Calculated properties

Ca₂SrP₂ in P3̄m1
functional: AFQMC on cohesion (with the RPA's size correction)
E_coh (AFQMC): 3.731 eV atom⁻¹
relative correlation contribution to the cohesive energy: 36 %

Ga₂GeSe in I4̄2d
functional: AFQMC on cohesion (with the RPA's size correction)
E_coh (AFQMC): 3.48 eV atom⁻¹
relative correlation contribution to the cohesive energy: 45 %

Sn₂BeZnN₄ in I4̄
functional: AFQMC on cohesion (with the RPA's size correction)
E_coh (AFQMC): 4.159 eV atom⁻¹
relative correlation contribution to the cohesive energy: 52 %

BaSrNBr in R-3m
functional: AFQMC on cohesion (with the RPA's size correction)
E_coh (AFQMC): 3.92 eV atom⁻¹
relative correlation contribution to the cohesive energy: 44 %

wolframite-type NbScO₄ in P2/c
functional: AFQMC on cohesion (with the RPA's size correction)
E_coh (AFQMC): 7.03 eV atom⁻¹
relative correlation contribution to the cohesive energy: 36 %

Al₂SiTe in I4̄2d
functional: AFQMC on cohesion (with the RPA's size correction)
E_coh (AFQMC): 3.79 eV atom⁻¹
relative correlation contribution to the cohesive energy: 39 %

TiBaN₂ in P4/nmm
functional: AFQMC on cohesion (with the RPA's size correction)
E_coh (AFQMC): 5.437 eV atom⁻¹
relative correlation contribution to the cohesive energy: 54 %

PbSb2O6-type CaSb₂O₆
functional: AFQMC on cohesion (with the RPA's size correction)
E_coh (AFQMC): 4.705 eV atom⁻¹
relative correlation contribution to the cohesive energy: 47 %

BeSeO4 in I-4
functional: AFQMC on cohesion (with the RPA's size correction)
E_coh (AFQMC): 4.349 eV atom⁻¹
relative correlation contribution to the cohesive energy: 47 %

InCaO₂Cl in C2/m
functional: AFQMC on cohesion (with the RPA's size correction)
E_coh (AFQMC): 4.64 eV atom⁻¹
relative correlation contribution to the cohesive energy: 35 %

CdGa2GeN4 in I-42m
functional: AFQMC on cohesion (with the RPA's size correction)
E_coh (AFQMC): 4.157 eV atom⁻¹
relative correlation contribution to the cohesive energy: 51 %

chalcopyrite CuAlS2 in I-42d
functional: AFQMC on cohesion (with the RPA's size correction)
E_coh (AFQMC): 4.34 eV atom⁻¹
relative correlation contribution to the cohesive energy: 39 %